Formula & Case & Functional & Remark & Cell length a [angstrom] & c [angstrom] \\
\hline
Li-Al co-doped wurtzite ZnO with 8.33% Li and 8.33% Al on the cation sites & σ = 0, single SQS configuration, Zn$_{40}$Li$_{4}$Al$_{4}$O$_{48}$ & r²SCAN & not checked against measurements & 3.216 & 5.161 \\